Simulation summary

transition-state theory on HSE06-D3(BJ)//r2SCAN+rVV10 gives the reaction O-H* + Hf(NMe2)4 → O-Hf(NMe2)3* + HNMe2 (Hf(NMe2)4 = tetrakis(dimethylamido)hafnium) at a full inhibitor layer of isopropanol (bound by iPrOH + OH* → C3H7O* + H2O; 5.0 per nm²), less one molecule per cell, on a-HfO2 with a surface OH coverage of 6.7 per nm² (1.19 nm² periodic slab, gas held at 10 Pa) (remark: not checked against measurements; one patch of a glass that a learned potential made; with estimated vibrations) a log10 of the site-normalised net rate (s⁻¹) at 150 °C, parallel reactions not considered of -28.6, a log10 of the site-normalised net rate (s⁻¹) at 250 °C, parallel reactions not considered of -24.2 and a log10 of the site-normalised net rate (s⁻¹) at 350 °C, parallel reactions not considered of -21.2.
transition-state theory on optB88-vdW//r2SCAN+rVV10 gives the reaction O-H* + MoCl5 → O-MoCl4* + HCl at a full inhibitor layer of (dimethylamino)trimethylsilane (bound by SiMe3(NMe2) + H* → SiC3H9* + C2H7N; 2.5 per nm²), less one molecule per cell, on (101) face of α-cristobalite (SiO2) bearing 4.9 single silanol groups per square nanometer (1.63 nm² periodic slab, gas held at 10 Pa) (remark: not checked against measurements; an unconfirmed saddle; with estimated vibrations) a log10 of the site-normalised net rate (s⁻¹) at 250 °C, parallel reactions not considered of 1.8, a log10 of the site-normalised net rate (s⁻¹) at 400 °C, parallel reactions not considered of 0.9 and a log10 of the site-normalised net rate (s⁻¹) at 550 °C, parallel reactions not considered of 0.4.
transition-state theory on rev-vdW-DF2//r2SCAN+rVV10 predicts that the reaction AlMe2(OiPr) → AlMe(OiPr)* + Me* (AlMe2(OiPr) = isopropoxodimethylaluminium) at a full inhibitor layer of butanethiol (bound by BuSH → C4H9S* + ½ H2; 6.1 per nm²), less one molecule per cell, on clean (110) facet of W (1.48 nm² periodic slab, gas held at 10 Pa) (remark: not checked against measurements; from a constrained structure, not a true saddle; the inhibitors move aside, over an unknown barrier; the product can fall back, so it assumes a further step that takes 1 s; the reference layer relaxed to a lower form; the top may be a constrained point on the way into the layer; with estimated vibrations) has a log10 of the site-normalised net rate (s⁻¹) at 150 °C, parallel reactions not considered of -8.6, a log10 of the site-normalised net rate (s⁻¹) at 250 °C, parallel reactions not considered of -9.9 and a log10 of the site-normalised net rate (s⁻¹) at 350 °C, parallel reactions not considered of -10.9.